Simulation summary

Formula	Symmetry	Functional	Calculated minimum direct band gap [eV]
rhombohedral SnZnO2	R-3m, No. 166	PBE+U	0.514